Simulation summary

We ran PBEsol on Zr2SnPbH6 [Amm2] (remark: doubtful: it includes the strain energy of another functional's geometry) and found that its E_f is -0.23 eV/atom.